Simulation summary

ScAlGe (space group Cmcm), (010) surface, 19.6 Å film | DFT-HSE06 | calculated band-gap energy: 0.00 eV